{"formula": "ordered Mg0.75Hg0.25S", "sg": "P-43m", "xc": "r2SCAN", "band gap pressure coefficient [meV/GPa]": 53.5, "calculated ∂Eg/∂(ln V) [eV]": -3.17, "calculated direct-gap volume deformation potential aV [eV]": -3.17, "modulus of hydrostatic compression [GPa]": 59.3}
{"formula": "BaNd2O4", "sg": "Pnma", "xc": "r2SCAN", "remark": "4f levels left out", "band gap pressure coefficient [meV/GPa]": -3.2, "calculated ∂Eg/∂(ln V) [eV]": 0.31, "calculated direct-gap volume deformation potential aV [eV]": 0.31, "modulus of hydrostatic compression [GPa]": 97.2}
{"formula": "Ba2FeRuO6", "sg": "Fm-3m", "xc": "r²SCAN+U", "band gap pressure coefficient [meV/GPa]": -5.5, "calculated ∂Eg/∂(ln V) [eV]": 0.89, "calculated direct-gap volume deformation potential aV [eV]": 0.89, "relative change in magnetic moment per unit volumetric strain, (dM/M)/(dV/V)": 0.02, "modulus of hydrostatic compression [GPa]": 162}
{"formula": "C7H13BF3N", "sg": "P2_1/m", "xc": "r²SCAN+rVV10", "band gap pressure coefficient [meV/GPa]": 201, "calculated ∂Eg/∂(ln V) [eV]": -2.61, "calculated direct-gap volume deformation potential aV [eV]": -2.81, "modulus of hydrostatic compression [GPa]": 13.0}
{"formula": "CaBi2Ta2O9", "sg": "C2/m", "xc": "r2SCAN", "band gap pressure coefficient [meV/GPa]": 2.1, "calculated ∂Eg/∂(ln V) [eV]": -0.14, "calculated direct-gap volume deformation potential aV [eV]": 0.94, "modulus of hydrostatic compression [GPa]": 66.9}
{"formula": "Ba2CaO3", "sg": "P-3m1", "xc": "r2SCAN", "band gap pressure coefficient [meV/GPa]": -30.5, "calculated ∂Eg/∂(ln V) [eV]": 2.55, "calculated direct-gap volume deformation potential aV [eV]": 2.23, "modulus of hydrostatic compression [GPa]": 83.7}
{"formula": "TiSb3(PO4)6", "sg": "R3", "xc": "r²SCAN+U", "band gap pressure coefficient [meV/GPa]": 2.8, "calculated ∂Eg/∂(ln V) [eV]": -0.15, "modulus of hydrostatic compression [GPa]": 55.0}
{"formula": "Ca5MgTe6", "sg": "C2/m", "xc": "r²SCAN+rVV10", "band gap pressure coefficient [meV/GPa]": -66.5, "calculated ∂Eg/∂(ln V) [eV]": 2.86, "calculated direct-gap volume deformation potential aV [eV]": 1.41, "modulus of hydrostatic compression [GPa]": 42.9}
{"formula": "BaSbSe2F", "sg": "P-1", "xc": "r²SCAN+rVV10", "band gap pressure coefficient [meV/GPa]": -124, "calculated ∂Eg/∂(ln V) [eV]": 3.17, "calculated direct-gap volume deformation potential aV [eV]": 2.16, "modulus of hydrostatic compression [GPa]": 25.5}
{"formula": "B1 RbBr", "xc": "r²SCAN+rVV10", "band gap pressure coefficient [meV/GPa]": 170, "calculated ∂Eg/∂(ln V) [eV]": -2.68, "calculated direct-gap volume deformation potential aV [eV]": -2.68, "modulus of hydrostatic compression [GPa]": 15.7, "experimental value": "pressure slope of the gap = 179 meV/GPa (NaCl structure, from shift of lowest exciton absorption peak, up to 3 kbar, UV absorption under pressure), bulk modulus = 13 GPa (polycrystal, 298 K)"}
{"formula": "Cu2GeTeS2", "sg": "Imm2", "xc": "r2SCAN", "band gap pressure coefficient [meV/GPa]": 13.8, "calculated ∂Eg/∂(ln V) [eV]": -0.98, "calculated direct-gap volume deformation potential aV [eV]": -3.90, "modulus of hydrostatic compression [GPa]": 70.9}
{"formula": "NaB3H8", "sg": "Pmmn", "xc": "r²SCAN+rVV10", "band gap pressure coefficient [meV/GPa]": -181, "calculated ∂Eg/∂(ln V) [eV]": 3.24, "calculated direct-gap volume deformation potential aV [eV]": 3.24, "modulus of hydrostatic compression [GPa]": 17.9}